Calculations on the reaction RuO(OH)* + H* → RuO* + H2O* on Ru(10-15) with r2SCAN+rVV10//rev-vdW-DF2 (remark: the same calculation in rev-vdW-DF2 missed its lab check) yield an E_TS − E_IS, with the reactants adsorbed separately as the initial state of 1.66 eV.

Calculations on the reaction Mo((CH3)3CN)2Cl2* + SiH3* → Mo((CH3)3CN)2Cl* + SiH3Cl* on Mo(110) with r2SCAN+rVV10//rev-vdW-DF2 (remark: the same calculation in rev-vdW-DF2 missed its lab check; only an estimate, as no saddle converged; the top lies below the separated reactants or products) yield an E_TS − E_IS, with the reactants adsorbed separately as the initial state of 0.74 eV.

Calculations on CHCHCHCHCCHO* + O* → CCHCHCHCCHO* + OH* on Ir(211) with optB88-vdW//rev-vdW-DF2 (remark: the same calculation in rev-vdW-DF2 missed its lab check; a much lower path may exist) yield an E_TS − E_IS, with the reactants adsorbed separately as the initial state of 2.36 eV.

Calculations on NH₂* + O* → NH* + OH* on Rh(111) with optB88-vdW//rev-vdW-DF2 (remark: the same calculation in rev-vdW-DF2 missed its lab check) yield an E_TS − E_IS, with the reactants adsorbed separately as the initial state of 1.25 eV.